Formula, Space group, Functional, Result
C14H12MnN2O6, No. 14, r2SCAN+rVV10, electron effective mass along the b axis 6.3 m_0; electron effective mass me* at 6° from c 9.7 m_0; electron mass in a direction 6° away from the perpendicular to the b–c plane 40 m_0
F4 Np1 O1, No. 87, r2SCAN+rVV10, effective mass of electrons along the crystallographic c axis 1.4 m_0
F8 In2 K1 W1, No. 12, r2SCAN+U, electron effective mass me* at 6° from c 0.35 m_0; electron mass in a direction 6° away from the perpendicular to the b–c plane 6.9 m_0; electron effective mass along the b axis 17 m_0
Bi1 F6 Li1, No. 148, DFT (r2SCAN), electron mass m* in the basal (ab) plane 1.5 m_0; effective mass of electrons along the crystallographic c axis 1.2 m_0